{"formula": "initially bare 4H-SiC(11-20), after adsorbing 14.9 O per nm²", "case": "reaction H2O(g) → O(surface) + H2(g), 1.07 nm² cell", "xc": "rev-vdW-DF2//r2SCAN+rVV10", "remark": "r2SCAN+rVV10 missed its lab check on metals; a lower structure may exist; a rebuilt layer, which a real surface needn't reach", "average ΔE of reaction over the coverage range from zero to the present coverage [eV]": -1.42}
{"formula": "Si(111)-H (one H per top Si atom) with Br substituted for H at 5.2 nm⁻²", "case": "one impact of a neutral 25 eV Ar atom, incident along the normal, on a line that passes 0.73 Å from Br 2.2 Å above the top and 0.72 Å from Si at the top, slab at 0 K, at the moment of the greatest force on the projectile", "xc": "RPBE on r2SCAN geometries", "remark": "not checked against measurements; one trajectory, not a mean", "potential energy U, with U = 0 for the slab at rest and the projectile infinitely far away [eV]": 14.94}
{"formula": "the reaction SiH3CH3* → CH3* + SiH3* on Si-terminated tetragonal MoSi2(112) precovered with 2.4 (CH3)3CN per nm²", "case": "1.65 nm² cell", "xc": "harmonic transition-state theory on r2SCAN+rVV10//rev-vdW-DF2", "remark": "the same calculation in rev-vdW-DF2 missed its lab check on clean surfaces' barriers; a structure isn't fully relaxed; the barrier may be too low, as DFT didn't follow the whole path", "log10 of the forward rate constant in s⁻¹ at 200 °C": -6.5, "log10 of the forward rate constant in s⁻¹ at 300 °C": -3.1, "log10 of the forward rate constant in s⁻¹ at 400 °C": -0.7, "common logarithm of the rate constant of the back reaction in s⁻¹ per site, at 300 °C and unit coverages": -5.9, "log10 of the reactive sticking probability at 300 °C, assuming no blocking by the layer": -15.8}
{"formula": "antiparallel two-layer stack with SnSe₂ below, CdCl₂ above and atomic planes ordered AbC BaC from the bottom up", "case": "sites lettered from the bottom, anions in capitals, strained to a common lattice", "xc": "optB86b-vdW", "remark": "not checked against measurements; sensitive to the choice of valence shells", "total energy relative to the AbC AcB stacking [meV per unit cell]": 0.56, "interlayer distance between facing atomic planes [Å]": 3.070}
{"formula": "beta-Si3N4", "sg": "P63/m", "case": "B on Si's site next to C on N's site, on the N site with 3 Si neighbours at a mean 1.73 Å, net spin 1 μB at charge +1 and 0 μB at charge 0", "xc": "r2SCAN", "remark": "from an extrapolated curve; such barriers missed their lab check, and real ones can be far lower", "E_b,p (classical, CC diagram, q = 0 before capture) [eV]": 0.32, "ΔE_b for h⁺ capture (Marcus), initial charge state 0 [eV]": 0.17}
{"formula": "SnSSe-on-SnSe₂ bilayer, AbC BcA stacked, with the SnSSe layer ordered Se-Sn-S upward", "case": "sites lettered from the bottom, anions in capitals, strained to a common lattice", "xc": "HSE06 on r2SCAN+rVV10 geometries", "remark": "not checked against measurements", "VBM energy at 0.24 of the Γ→M path referenced to the vacuum level above [eV]": -6.747, "layer 1 contribution to the VBM (layers counted from the bottom) [%]": 97, "layer 2 contribution to the VBM (layers counted from the bottom) [%]": 3, "M-valley conduction band edge E_c relative to the vacuum level on the upper side [eV]": -5.508, "layer 1 character of the conduction-band minimum (bottom layer = 1) [%]": 60, "layer 2 character of the conduction-band minimum (bottom layer = 1) [%]": 40}
{"formula": "O vacancy with added N near the amorphous SiO₂/amorphous InGaZnO₄ interface (model 2)", "case": "1.2 Å into the amorphous InGaZnO4 from interface 1", "xc": "r2SCAN", "remark": "one site in one model; shallow levels aren't counted; the defect moves or rebonds away from this site; includes a wider rearrangement of the stack; a more oxidized form may be more stable; its depth differs with its charge", "stable charge state at the a-InGaZnO₄ VBM [e]": 5}
{"formula": "solid Co(C15H23Si2)(cod) (C15H23Si2 has SMILES C[Si](C)(C)c1cc([Si](C)(C)C)[c-]2ccccc12)", "case": "molecular crystal, space group P21/c, 4 formula units per primitive cell", "xc": "rev-vdW-DF2", "remark": "this method missed its lab check on differences between like compounds; this functional's sublimation energies depend on the pseudopotentials", "static-lattice sublimation energy [kJ/mol]": 137.8, "enthalpy of sublimation at 298 K, estimated as the static sublimation energy minus 2RT [kJ/mol]": 132.8, "negative of the intermolecular lattice energy [kJ/mol]": 143.8, "monomer relaxation energy E(optimized) − E(crystal geometry) [kJ/mol]": -6.0}
{"formula": "amorphous In-Ga-O with In:Ga = 2:1", "case": "O atom (bonded to 2 In and 1 Ga at 1.86 to 2.07 Å), defect-free, quenched sample 3", "xc": "r2SCAN with semicore states", "remark": "such values missed their lab check; a learned potential made the glass", "¹⁷O quadrupole coupling C_Q (eQV_zz/h) [MHz]": 5.23}
{"formula": "amorphous In-Zn-O with In:Zn = 5:1", "case": "O atom (bonded to 3 In; 3.84 Å from the defect) at an O vacancy holding two H (charge 0; as two H on metals; the missing O was bonded to 2 In and 1 Zn; nearest metals Zn at 1.9 Å, In at 2.2 Å, In at 2.4 Å, Zn at 3.2 Å and In at 3.4 Å)", "xc": "r2SCAN", "remark": "not checked against measurements; a learned potential made the glass; the structure isn't a minimum in HSE06; with the core hole its sign may differ", "O 1s binding energy shift without final-state effects, relative to the O average in the defect-free film [eV]": -0.19, "O 1s binding energy shift without final-state effects, relative to the same atom in the absence of the defect [eV]": -0.10}
{"formula": "amorphous In-Ga-O with In:Ga = 1:5", "case": "O atom (bonded to 1 In and 2 Ga; 3.24 Å from the defect) at an O vacancy holding two H (charge 0; as two H on metals; the missing O was bonded to 1 In and 2 Ga; nearest metals Ga at 2.0 Å, In at 2.0 Å, Ga at 2.4 Å, Ga at 3.0 Å and Ga at 3.2 Å)", "xc": "r2SCAN", "remark": "such values missed their lab check; a learned potential made the glass", "¹⁷O quadrupole coupling C_Q (eQV_zz/h) [MHz]": 6.11, "η_Q": 0.37}
{"formula": "fluorinated rutile GeO2(110), with 5.6 terminal F and 5.6 bridging F per nm², after replacing 3.7 O per nm² by 2 F each", "case": "1.07 nm² cell", "xc": "r2SCAN+rVV10", "remark": "a rebuilt layer, which a real surface needn't reach; sensitive to the slab's thickness", "number of cleaved back bonds in the supercell": 8}
{"formula": "amorphous Ga-Zn oxide (Ga:Zn = 5:1)", "case": "Ga atom (bonded to 4 O; 3.59 Å from the defect) at an O vacancy with one H 2.2 Å away (charge -1; as H on metal; the missing O was bonded to 2 Ga and 1 Zn; the metals nearest to the vacant site are Ga at 1.4 Å, Ga at 1.6 Å, Zn at 2.4 Å, Ga at 2.7 Å and Zn at 3.1 Å)", "xc": "HSE06 on r2SCAN geometries", "remark": "such values missed their lab check; a learned potential made the glass; metals trap two of the electrons", "⁷¹Ga QCC (C_Q) [MHz]": -7.4}
{"formula": "reaction Ru(tmm)(CO)3* → Ru(tmm)(CO)2* + CO* on Ru(10-15) precovered with 2.4 tmm per nm²", "case": "1.69 nm² cell, tmm: trimethylenemethane", "xc": "harmonic transition-state theory on RPBE//rev-vdW-DF2", "remark": "a ligand is bound by another atom than usual; may be too fast, as any rise to the separated fragments isn't counted; the reactant is unbound in this method, so this means little", "log10 of the forward rate constant in s⁻¹ at 200 °C": 12.9, "log10 of the forward rate constant in s⁻¹ at 300 °C": 12.9, "log10 of the forward rate constant in s⁻¹ at 400 °C": 12.9}
{"formula": "corundum (aluminum(III) oxide)", "case": "Hf_Al–V_O center, charge -1, spin 1, about C1 symmetry, nucleus: O with 4 Al at 1.86 to 1.96 Å, 3.44 Å from the atom with the most spin", "xc": "PBEsol on HSE06 geometries", "remark": "the ground state is unsure", "¹⁷O isotropic hyperfine coupling constant [MHz]": -17.0, "axial component of the ¹⁷O hyperfine tensor, (A∥ − A_iso)/2 [MHz]": -1.69, "¹⁷O quadrupole coupling constant [MHz]": 1.94, "spin-up minus spin-down electron count in the atom's Voronoi cell [electrons]": 0.038}
{"formula": "amorphous Ga-Zn-O with Ga:Zn = 1:1", "case": "O atom (bonded to 2 Ga and 2 Zn; 3.53 Å from the defect) at interstitial H (charge -1; as H on metal; nearest metals Zn at 1.6 Å, Zn at 1.8 Å, Ga at 3.1 Å, Ga at 3.2 Å and Zn at 3.3 Å)", "xc": "LAK on r2SCAN geometries", "remark": "such values missed their lab check; a learned potential made the glass; usually not the lowest form at this charge", "¹⁷O quadrupole coupling C_Q (eQV_zz/h) [MHz]": 1.57}
{"formula": "cubic trimolybdenum silicide", "sg": "Pm-3n, no. 223", "case": "vacancy-assisted Cu migration, on Mo's site, paired with a vacancy of Mo", "xc": "r2SCAN", "remark": "not checked against measurements; an upper bound; activation energies built on it missed their lab check", "E_m (3D) [eV]": 2.28, "E_saddle,max (solute hops) − E_min (solute–vacancy pair) [eV]": 0.90}
{"formula": "Ga3AlP4", "sg": "P-43m", "case": "W on Ga's site, an ordered alloy", "xc": "r2SCAN", "nearest-neighbour W–P distance, charge state +1 [Å]": 2.38, "Δr(W) from the lattice site, q = +1 [Å]": 0.01, "nearest-neighbour W–P distance, charge state 0 [Å]": 2.36, "Δr(W) from the lattice site, q = 0 [Å]": 0.01, "nearest-neighbour W–P distance, charge state -1 [Å]": 2.35, "Δr(W) from the lattice site, q = -1 [Å]": 0.01}
{"formula": "deposition reaction CoH(PF₃)₄ + 2 O₂ → Co + 4 POF₃ + 1/2 H₂ (solid Co, all other species gaseous)", "xc": "RPBE//rev-vdW-DF2", "remark": "this method missed its lab check, putting depositions too far uphill", "reaction energy (electronic) [eV]": -8.86, "reaction free energy ΔG(T = 200 °C, p_i = 1 bar for each gas) [eV]": -9.73, "reaction free energy ΔG(T = 300 °C, p_i = 1 bar for each gas) [eV]": -9.90, "reaction free energy ΔG(T = 400 °C, p_i = 1 bar for each gas) [eV]": -10.06}
{"formula": "interstitial O in the subsurface of Co/Si-terminated CoSi(100)", "case": "the most weakly bound atom of an adsorbed layer of 5.1 O atoms/nm² (4 per cell), with the others left on the surface, most stable site up to 2.15 Å deep", "xc": "BEEF-vdW on rescaled rev-vdW-DF2 geometries", "remark": "the same calculation in rev-vdW-DF2 missed its lab check on pure metals", "energy with respect to surface-adsorbed O [eV]": 1.73}
{"formula": "reaction Rh(C2H4)2(Cp)* → Rh(C2H4)(Cp)* + C2H4* on Rh(111) precovered with 5.1 O per nm²", "case": "1.57 nm² cell", "xc": "optB88-vdW//rev-vdW-DF2", "remark": "the same calculation in rev-vdW-DF2 missed its lab check on clean surfaces' barriers; only an estimate, as no saddle converged", "barrier height from the adsorbed reactant to the transition state [eV]": 1.46, "E_TS(covered) − E_TS(clean), both relative to the gas phase [eV]": -0.15}
{"formula": "monoclinic hafnium(IV) oxide", "sg": "P2₁/c, no. 14", "case": "Sr_Hf–Zr_Hf center, charge -2", "xc": "r2SCAN", "remark": "such values missed their lab check", "initial-state shift in O 1s core-electron binding energy (ΔCEBE) from its perfect-crystal value, for a single atom 4.2 Å from the defect center [eV]": -0.68, "initial-state shift in O 1s core-electron binding energy (ΔCEBE) from its perfect-crystal value, for a single atom 4.3 Å from the defect center [eV]": -0.66}
{"formula": "Si₂H₆* dissociation to SiH₃SiH₂* + H* on the Ru/Si termination of CsCl-type RuSi(110), Cl-precovered at 7.2 nm⁻²", "case": "0.97 nm² cell", "xc": "optB88-vdW//rev-vdW-DF2", "remark": "the same calculation in rev-vdW-DF2 missed its lab check on clean surfaces' barriers; the surface itself rearranges; the layer rearranges into a higher form than its reference, and a lower one may exist", "barrier height from the adsorbed reactant to the transition state [eV]": 0.82, "E_TS(covered) − E_TS(clean), both relative to the gas phase [eV]": 1.14}
{"formula": "aqueous conversion of [La(H3SiO4)2(H2O)6]⁺ (square antiprismatic, singlet, ligand bound by 2 O, protonated at O ×6) to [La(H3SiO4)2(H2O)5]⁺ (capped octahedral, singlet, ligand bound by 2 O, protonated at O ×6)", "case": "balanced by liquid water; ligand, in any protonation state: silicate", "xc": "PBE0-D3(BJ)/SMD//B3LYP-D4 with no outer waters", "remark": "not checked against measurements", "standard Gibbs free energy change at 25 °C [kJ/mol]": 3.3}
{"formula": "aqueous cleavage of the Ti-N bond of Ti(OOH)(OH)2-NHTi(OH)3 (a cluster model of titanium nitride in peroxide) by H2O2 (keeping its O-O bond)", "case": "3 further explicit waters, etchant at 1 mol/L, a path on which the metal first binds the new group", "xc": "LC-ωPBE-D3(BJ)/SMD//B3LYP-D4", "remark": "this method missed its lab check; includes the metal's uptake of water; the metal may hold too few waters; forms with a further bridge, which can be much lower, were left out", "relative free energy of the product complex (PC) at 25 °C, with the sum of the isolated reactants set to zero [kJ/mol]": -106.0}
{"formula": "amorphous In-Zn oxide (In:Zn = 1:2)", "case": "O atom (bonded to 2 In and 2 Zn at 1.99 to 2.25 Å), defect-free, quenched sample 6", "xc": "r2SCAN with semicore states", "remark": "such values missed their lab check; a learned potential made the glass", "¹⁷O quadrupole coupling C_Q (eQV_zz/h) [MHz]": 2.18}
{"formula": "a-InGaZnO (In:Ga:Zn = 1:3:6)", "case": "O atom (bonded to 2 In and 2 Zn; 3.72 Å from the defect) at an O vacancy (charge 0; the missing O was bonded to 3 In and 1 Zn; nearest metals In at 2.0 Å, Zn at 2.4 Å, In at 2.5 Å, In at 2.5 Å and In at 3.0 Å)", "xc": "r2SCAN", "remark": "such values missed their lab check; a learned potential made the glass; it may ionize in a larger cell", "¹⁷O quadrupole coupling C_Q (eQV_zz/h) [MHz]": -2.10, "η_Q": 0.63}
{"formula": "reaction Zr(C₂H₄)Br₃* → ZrBr₃* + C₂H₄* on Al-terminated D0₂₃-ZrAl₃(110)", "xc": "r2SCAN+rVV10//rev-vdW-DF2", "remark": "the same calculation in rev-vdW-DF2 missed its lab check", "barrier height from the adsorbed reactant to the transition state [eV]": 1.02}
{"formula": "CH₂C* dissociation to CHC* + H* on N/Ir(111) with 3.9 N atoms/nm²", "case": "1.03 nm² cell", "xc": "RPBE//rev-vdW-DF2", "remark": "not checked against measurements", "reaction energy with each species adsorbed separately [eV]": 0.98}
{"formula": "isolated nickel adatom on the (110) surface of tungsten subjected to 3% tensile biaxial strain", "xc": "r2SCAN+rVV10", "minimum adatom–W distance in the ground-state adsorption geometry [Å]": 2.39, "height above the topmost atom of the clean surface at the most stable adsorption site [Å]": 1.69, "Bader charge q in the most favorable site [e]": -0.42, "abs(m_s) of the adatom from Hirshfeld partitioning, lowest-energy adsorption site [μB]": 0.49}
{"formula": "clean Si(001)-2×1", "case": "reaction PH3(g) → PH2* + H* (dissociative adsorption) at neighbouring atoms of two dimers in one row (bare Ge and bare Ge), 2.36 nm² cell", "xc": "HSE06-D3(BJ)//r2SCAN+rVV10", "remark": "r2SCAN+rVV10 missed its lab check on barriers; a state with two lone dangling bonds may have a lower, spin-polarized form; the adsorbed state is at another site", "E_a from the adsorbed state [eV]": 0.97}
{"formula": "a-InGaZnO (In:Ga:Zn = 5:1:3)", "case": "In atom (with a share of the trapped electrons; neighbours O at 2.19, 2.20 and 2.21 Å; nearest metal Zn at 2.75 Å; 4.07 Å from the defect) at interstitial H (charge -1; as a hydroxyl; nearest metals Zn at 2.6 Å, In at 2.6 Å, Ga at 2.6 Å, Zn at 2.6 Å and Ga at 2.7 Å)", "xc": "HSE06 ΔSCF on r2SCAN geometries", "remark": "not checked against measurements; a learned potential made the glass; it may ionize in a larger cell; metals trap two of the electrons, and in HSE06 such forms are almost never as stable as charge +1; includes a lasting rearrangement of the glass; without the cell's charged background, about 0.2 eV higher per unit of positive charge", "In 3d binding energy relative to the average for indium in the defect-free film [eV]": -0.41}